DFT results

AuGaSe2(010) in No. 33, film 12.8 angstroms in thickness; HSE; average nearest-neighbor distance 2.415 angstrom; slab thickness between the outermost nuclei 12.54 angstrom; min. internuclear distance 2.372 angstrom
NiAgZn4, (100) film, t_film ≈ 13 Å, surface ∥ parent {001}_tet, Cu replacing the outermost Zn; GGA-PBEsol; average nearest-neighbor distance 2.486 angstrom; distance between the outermost atomic planes 10.95 angstrom; distance from a substituted site to the nearest host atom in the film 2.414 angstrom
Zr6CN2(10-10) in No. 162, film 9.8 angstroms in thickness; r²SCAN; average nearest-neighbor distance 2.189 angstrom; slab thickness between the outermost nuclei 8.169 angstrom; min. internuclear distance 2.085 angstrom
Pd2In(100) in No. 62, film 8.4 angstroms in thickness; r²SCAN; average nearest-neighbor distance 2.700 angstrom; slab thickness between the outermost nuclei 7.221 angstrom; min. internuclear distance 2.646 angstrom